Simulation summary

- Cu/Cu(111), single adatom at a B-type step with alternating Cu and Sn edge atoms: RPBE (remark: the adatom is metastable, as it's lower once it enters or rearranges the surface; the added element's arrangement is assumed) energy at the lower step edge relative to the terrace -0.404 eV
- bare GaN (10-10) substrate: r²SCAN on r²SCAN+rVV10 geometries surface-normal component of the clamped-ion dielectric tensor at the center of a thin slab 6.0
- the reaction cyclo[CH(SiH3)CHCHCHCH]* → cyclo[CH(SiH2)CHCHCHCH]* + H* on Co/Si-terminated CoSi2(110): harmonic transition-state theory on rev-vdW-DF2 (remark: this method missed its lab check on barriers; it probably has a faster way to split; DFT didn't follow the whole path) log10 k_f(200 °C) in s⁻¹ 10.3, log10 k_f(300 °C) in s⁻¹ 10.7, log10 k_f(400 °C) in s⁻¹ 10.9, log₁₀(k_−1/s⁻¹), reverse step, per site with θ = 1 for each reacting adsorbate, T = 300 °C 5.4, base-10 logarithm of the reactive sticking coefficient at 300 °C 0.0
- InN, Al atom occupying an In lattice site (AlIn), neutral defects at 1e20 cm⁻³: HSE06 (partly with r²SCAN force constants) + T-matrix and Boltzmann transport (remark: the same calculation in r2SCAN missed its lab check) average phonon-defect scattering rate at 0.5 THz due to the mass difference only 0.010 ns⁻¹, average phonon-defect scattering rate at 1 THz due to the mass difference only 0.15 ns⁻¹, average phonon-defect scattering rate at 1.5 THz due to the mass difference only 0.72 ns⁻¹, average phonon-defect scattering rate at 2 THz due to the mass difference only 2.1 ns⁻¹, average phonon-defect scattering rate at 3 THz due to the mass difference only 16 ns⁻¹, average phonon-defect scattering rate at 4 THz due to the mass difference only 43 ns⁻¹
- monoclinic Ga2O3, H–O complex (H_i–O_i), lowest-energy configuration for each charge state: r²SCAN (remark: the pair may not be bound; not checked against measurements) (2+/+) double donor level above the valence band 0.07 eV, linear pressure coefficient of ε(+2/+1) − E_VBM -5 meV/GPa, d(E_C − E_T)/dp, +2/+1 level 50 meV/GPa
- CH2C(NH)NH2 adsorbed on Ni/Si-terminated NiSi(111): rev-vdW-DF2 (remark: this method missed its lab check) formation energy referenced to gas-phase CH4, NH3 and H2 1.09 eV
- N on O's site in amorphous InGaZnO4 of low density (5.53 g/cm³), at an O site originally bonded to Ga at 1.90 Å, In at 2.25 Å, In at 2.25 Å, In at 2.32 Å: HSE (remark: a learned potential made the glass; not checked against measurements, and a related check on crystals missed; a single hole may be bound too weakly; one site in one model) (+/0) donor level below the conduction band 0.65 eV, (0/−) acceptor level below the conduction band 0.89 eV, (+/0) donor level above the valence band 1.88 eV, (0/−) acceptor level above the valence band 1.65 eV
- oxygen vacancy with 2 incorporated hydrogen atoms near the interface of amorphous SiO2 on amorphous InGaZnO4, depth in a-InGaZnO4 = 2.2 Å, relative to interface 1: HISS (remark: one site in one model; one charge is only metastable; the passivant doesn't stay bonded at the defect; includes a wider rearrangement of the stack; an unsure charge correction; the same calculation in HSE06 missed its lab check) Fermi level above the amorphous InGaZnO4 VBM at which charge states +4 and +3 have equal formation energy 4.87 eV
- TiSi2 (space group Fddd), Hf_Ti at the (001) stacking fault, 1/4[110] shift, indexed in the cell with c > a > b: PBEsol on r²SCAN geometries (remark: not checked against measurements) E_seg at the site nearest the fault plane, negative for binding -0.041 eV, ΔE_seg (most favorable site near the fault, negative = segregation favored) -0.059 eV
- short-circuited Pt(111)/wurtzite Al0.67Sc0.33N(0001)/Pt(111) capacitor, monodomain ferroelectric 10 cation layers thick, fcc Pt strained to be commensurate with it, less abundant cation ordered into zigzag chains, sharp interfaces: PBEsol with a finer k-mesh on r²SCAN+rVV10 geometries (remark: the same calculation in HSE06 missed its lab check) φ_Bn at the interface where P points from the electrode into the film 1.55 eV, E_C − E_F at the interface that the polarisation points towards 1.85 eV, φ_Bp at the interface where P points from the electrode into the film 1.29 eV, p-type Schottky barrier with polarisation pointing towards the interface 0.99 eV
- gaseous GeMe3(NHMe), name: trimethyl(methylamino)germane: ωB97M-V without VV10//ωB97X-D3(BJ) permanent electric dipole moment 0.80 D
- oxygen vacancy in amorphous indium–gallium–zinc oxide (In:Ga:Zn atomic ratio 4:1:1), N = 174 atoms, sample 1, E_F − E_CBM = 0, with respect to ½O2: HISS (remark: a learned potential made the glass; not checked against measurements; the highest saddle's energy is only estimated) combined formation (lowest) and long-range migration energy, E_f + E_b, in the +2 charge state 3.61 eV
- gas-phase reaction GaCl2(OPh) → GaCl2 + OPh: PBE0-D3(BJ) (remark: not checked against measurements) reaction enthalpy for bond cleavage at 298 K 270.8 kJ/mol, ΔS of reaction at T = 298 K and p = 1 bar 175 J/(mol K)
- gas-phase negative ion formation via e⁻ + HfHF3 → HfHF2 + F⁻: r²SCAN-D4//ωB97X-D3(BJ) (remark: not checked against measurements) minimum energy thermochemically required for the reaction at 0 K 3.82 eV
- Si(100)-(2×1), with one H on each dimer atom, etch step H2O2(g) → H2O (near the surface, with no covalent bond to it) + O (on its neighbour Si and the site's own Si), with the surface's Si-Si (the named bond) parted (the first reaction of H2O2 near the Si-Si back bond of (*Si)SiF3; once the site has reacted with 2 HF), 1.18 nm² cell: r²SCAN+rVV10 O-O distance at the transition state, a bond that the reaction breaks 1.69 angstrom, lower bound on the imaginary frequency of the first-order saddle point 289 cm⁻¹
- amorphous-state AlF3, reaction Al* + 3 F* + 2 SiH4(g) → Al vacancy + AlH2F(g) + 2 SiH3F(g) at a top Al atom (originally bonded to 5 F), periodic surface cell, 1.39 nm² in area: r²SCAN+rVV10 (remark: this method missed its lab check on which materials etch; one site of one small amorphous model) net reaction energy per atom removed 5.54 eV
- gas-phase reaction Ga(iPr)Cl2 → GaHCl2 + propene: PBE0-D3(BJ) magnitude of the imaginary frequency at the transition state 866 cm⁻¹, C···H separation in the TS structure for the bond undergoing scission 1.672 angstrom, Ga···C separation in the TS structure for the bond undergoing scission 2.084 angstrom, TS Ga-H bond distance (bond being made) 1.667 angstrom
- free pair of neutral krypton and molybdenum atoms, lowest state identified, spin-unrestricted SCF: scalar-relativistic LDA (remark: unlike r2SCAN's) N_α − N_β at R = 1.3 Å 0.00, N_α − N_β at R = 2.2 Å 4
- elementary step *AlO → *Al + *O on Mo(321): harmonic transition-state theory on r²SCAN+rVV10//rev-vdW-DF2 (remark: the same calculation in rev-vdW-DF2 missed its lab check on barriers) log10 k_f(200 °C) in s⁻¹ 3.9, log10 k_f(300 °C) in s⁻¹ 5.5, log10 k_f(400 °C) in s⁻¹ 6.6, log₁₀(k_−1/s⁻¹), reverse step, per site with θ = 1 for each reacting adsorbate, T = 300 °C 6.6
- β-Ga2O3 (C2/m) with Br on 5.56% of the O sites (3.2×10²¹ cm⁻³), periodic array of neutral dopants, site beside 3 Ga (1 of them tetrahedral), at the undoped r2SCAN lattice, no spin-orbit coupling: HSE06 on r²SCAN geometries (remark: not checked against measurements; forms that distort the whole host were lower) rms electron–impurity matrix element times supercell volume at momentum transfer 0.87 Å⁻¹, 1.74 eV from the band edge 60 eV Å³
- TiN(111) with a mixed O/OH termination (O:OH = 2:1) filling all sites of the next N layer, C atom (bonded to 3 H and Ga; one of 3 alike) of intact adsorbed GaMe3, 1.08 nm⁻² coverage: r²SCAN on r²SCAN+rVV10 geometries (remark: an idealized termination; the hole is probably overscreened in this small cell) q_Bader(C) with the core hole (hole charge included) -1.22 e, Bader electron gain ΔN of the adsorbate in response to core ionization (overestimates the transferred charge) 0.22
- amorphous Si3N4 surface with 4.3 NH2 nm⁻² and 4.3 NH nm⁻², reaction [C6H4N3]* + Hf(NMe2)4 → NMe2* + [C6H4N3]Hf(NMe2)3 (Hf(NMe2)4 = tetrakis(dimethylamido)hafnium) at a full inhibitor layer of benzotriazole (bound by benzotriazole + NH2* → C6H4N3* + NH3; 3.4 per nm²), less one molecule per cell,, 1.16 nm² of surface per supercell: r²SCAN+rVV10 (remark: not checked against measurements; from a constrained structure, not a true saddle; its edge-sharing tetrahedra may be unusually reactive; one patch of a glass that a learned potential made; the slab has a lower form; the top may be a constrained point on the way into the layer) apparent barrier (transition state vs. separated reactants) 0.69 eV
- second intermediate in the aqueous cleavage of the B-O bond of B(OH)2-OSi(OH)3 (a cluster model of borosilicate glass) by H3PO4 with H3O⁺, 3 further explicit waters, etchant at 1 mol/L, its parts already together, associative path; at this point: adduct: B3LYP-D4/C-PCM B-O bond distance (bond to the leaving group) 1.624 angstrom
- the gas-phase reaction SiH(OMe)3 → SiH(OMe)2 + OMe: CCSD(T)//PBE0-D3(BJ) (remark: not checked against measurements) reaction enthalpy for bond cleavage at 298 K 514.8 kJ/mol